Calculated properties

We ran DFT (r2SCAN) on marcasite-type RuP2 [No. 58] (absolute temperature 300 K) and found that its frequency below which heat is carried in 100 nm grains (50%) is 161 cm-1 and its frequency below which heat is carried in 100 nm grains (90%) is 314 cm-1.

We ran r²SCAN+rVV10 on AsO2 [No. 62] (absolute temperature 300 K) and found that its frequency below which heat is carried in 100 nm grains (50%) is 69 cm-1 and its frequency below which heat is carried in 100 nm grains (90%) is 297 cm-1.